Simulation summary

Task: estimate the MS-B86bl result for Ge3Y2 (space group Immm, No. 71).
Answer: density of electronic states g(E) within roughly 0.4 eV on either side of the Fermi level 0.349 states/eV per atom

Q: What does HSE give for a (110) film of MgPdRhSc (~11 Å thick)?
A: The theoretical band gap E_g is 0.00 eV.